- NbTl3S4 in I-43m: PET-OMAD-S (machine-learned potential) enthalpy of formation -0.6 eV per atom
- MgPb4S4Se in R-3m: PBEsol enthalpy of formation -0.7 eV per atom
- ordered CdPbP1.5Sb0.5 in C2: PET-OMat-S (machine-learned potential) enthalpy of formation 0.1 eV per atom
- ordered In0.75Al0.25Sb0.5As0.5 in C2: PBEsol enthalpy of formation -0.2 eV per atom